r2SCAN+rVV10 run on amorphous SiO2 with a surface OH concentration of 4.1 per nm², reaction O-H* + SiPh(OMe)3 → O-Si(OMe)3* + C6H6 (first ligand exchange), surface supercell of 1.45 nm² (remark: one patch of a glass that a learned potential made) finished: net charge of the reacting O atom from Bader analysis of the transition state = -1.56 e, net charge of the reacting H atom from Bader analysis of the transition state = 0.25 e, net charge of the reacting Si atom from Bader analysis of the transition state = 3.22 e, net charge of the reacting C atom from Bader analysis of the transition state = -0.59 e